DFT results

Within r²SCAN, monoclinic Ba6 S1 Se3 Te2 (C2/m) (-2.4% biaxial strain in the (100) plane, other dimensions held) is found to have an E_strain of 15.21 meV atom⁻¹ and an average in-plane normal stress (+ tensile, − compressive) of -2.720 GPa. tetragonal Rh4 W1 (I4/m) was studied in r²SCAN, where its ρ_calc equals 14.01 g/cm³, its mean nearest-neighbour (NN) spacing equals 2.681 Å, its lattice parameter a equals 6.054 Å, its c-axis lattice parameter equals 3.852 Å and its average distance from the Rh site to its 12 nearest neighbors equals 2.715 Å. Hf2VS2Se4 (P3m1) was studied in rev-vdW-DF2, where its density of states within about 0.2 eV of the Fermi energy equals 0.307 states/eV per atom, its degree of spin polarisation around E_F equals 76.25 % and its maximum site-projected spin moment equals 1.218 μB. tetragonal Al1 Co2 Cu1 (P4/mmm) was studied in r2SCAN+SOC, where its magnetization M equals 0.53 μ_B/atom. Pb3YTe4 (Cmmm) was studied in PET-OMAD-S (machine-learned potential) (remark: doubtful: it relaxed to a cell whose proportions differ from the given one's by over 8%), where its incompressibility equals 39 GPa. triclinic Ni1 Pt6 Rh4 Ru1 (P-1) (on the lattice of Rh4Co6NiRu) was studied in GGA-PBEsol, where its density of states within about 0.4 eV of the Fermi energy equals 1.167 states/eV per atom. Within MACE-MPA-0 (machine-learned potential), Sr2ZrBiO6 (P21/c) is found to have an incompressibility of 123 GPa. Within r2SCAN-L, tetragonal Ba2 O6 Sb1 Tl1 (P4/mmm) is found to have an atomic volume of 15.3 A^3/atom. tetragonal Ba2 O6 Sc1 Ta1 (P4/mmm) (-0.5% uniaxial strain along [001]) was studied in PET-OMat-S (machine-learned potential), where its E_strain equals 0.217 meV atom⁻¹ and its uniaxial normal stress (compression negative) equals -0.974 GPa. La2AgGa (Fm-3m) was studied in r²SCAN, where its calculated bandgap equals 0.00 eV. hexagonal C2 Ga1 W3 (P6_3/mmc) was studied in r2SCAN-L (remark: doubtful: it includes the strain energy of another functional's geometry), where its formation enthalpy equals 0.18 eV/atom. Within HSE06, K2ZnSnSe4 (I-42m) is found to have a calculated minimum direct energy gap of 2.842 eV and a m_h* (harmonic average over directions) of 0.800 mₑ.